First-principles data

formula & case & functional & remark & ionisation potential from the bulk valence band maximum averaged over the two faces [eV] \\
\hline
Pca2_1 HfO$_2$ (110) slab in vacuum (8 cation layers) & polar c axis, 1×2 supercell, clean surfaces & r²SCAN+rVV10 & the same calculation in HSE06 missed its lab check; the k-mesh can miss a band edge & 6.25 \\